Calculated properties

## cubic Bi1 Nd1 Pd1 [F-43m, #216]
r2SCAN+rVV10 results
remark: 4f levels left out
theoretical electronic band gap: 0.23 eV

## rhombohedral Al2 C3 Hf5 [R-3m, #166]
r2SCAN, for the best-conducting or the mean polarisation results
remark: above a zero of ε1 at 1.65 eV that is too damped to count
lowest plasmon energy ħω_p (highest-conductivity or averaged polarization): 17.90 eV

## monoclinic F2 K1 Mg2 Na1 O10 Si4 [C2/m, #12]
GGA-PBEsol results
theoretical electronic band gap: 5.27 eV

## hexagonal Al4 Sc5 [P6_3/mcm, #193]
GGA-PBEsol results
intrinsic resistivity at 300 K: 139.1 μΩ-cm

## CaMgS2 [R-3m]
Boltzmann equation in r2SCAN results
fraction of the phonon thermal conductivity carried by interband tunneling at 300 K (r2SCAN BTE): 2.75 %
max/min LTC anisotropy at 300 K (DFT-r2SCAN + BTE): 1.17
lowest directional κL at 300 K (r2SCAN, phonon BTE): 8.93 W m⁻¹ K⁻¹
r2SCAN BTE mode-averaged phonon linewidth normalized by frequency at 300 K: 1.33 %
average lattice thermal conductivity at 300 K (r2SCAN): 9.44 W m⁻¹ K⁻¹

## orthorhombic Cu1 Hf1 S3 Tl1 [Cmcm, #63]
r²SCAN results
heat of formation: -1.17 eV atom⁻¹

## Sn3GeO8 [P3221], gap: HSE06
r2SCAN with the gap of HSE06, with independent particles results
largest principal refractive index in the long-wavelength limit: 1.81
effective single-oscillator energy: 8.4 eV

## monoclinic B1 Ba1 S3 [P2_1/c, #14]
r²SCAN results
bulk modulus K: 23 GPa

## rhombohedral As2 Be1 K4 [R-3m, #166]
an optimally tuned hybrid (PBE-based, with a spin-orbit correction) results
theoretical energy difference ΔEg between the smallest direct and fundamental band gaps using the optimally tuned (OT) hybrid: 0.00 eV

## cubic As3 In4 P1 [P-43m, #215]
r2SCAN+rVV10 results
maximum directional lattice thermal conductivity at 300 K from the Boltzmann transport equation with r2SCAN: 29.28 W m⁻¹ K⁻¹

## orthorhombic Ge2 Ru1 Y3 [Pnma, #62]
r²SCAN results
mean atomic volume: 23.0 Å3/atom

## orthorhombic Co4 Ge2 Si2 Zr3 [Immm, #71]
r²SCAN results
mean atomic volume: 14.5 Å3/atom